Computed values

PbSi2N4 in Pm by GFN1-xTB (tight binding) → incompressibility 123 GPa
MnCoSn$_2$O$_6$ in R3 by rigid-ion Morse (force field) (remark: not the ground state) → incompressibility 171 GPa
ordered InSb$_{0.5}$As$_{0.25}$P$_{0.25}$ in P$\bar{4}$2m by DFT-PBE → incompressibility 45 GPa
BiSbSeTe$_2$ in Pm by PET-OMat-S+D3(BJ) (machine-learned potential) → incompressibility 34 GPa
In$_3$Al$_3$Sb$_4$As$_2$ in Cm by MACE-MPA-0+D3(BJ) (machine-learned potential) → incompressibility 54 GPa
Hf2Zr2CN3 in R-3m by PET-MAD-S 1.6 (machine-learned potential) → incompressibility 204 GPa
InBNSb in P3m1 by DFT-PBEsol → incompressibility 96 GPa
Sc$_2$AlN$_3$ in I4/mmm by MACE-MPA-0 (machine-learned potential) → incompressibility 205 GPa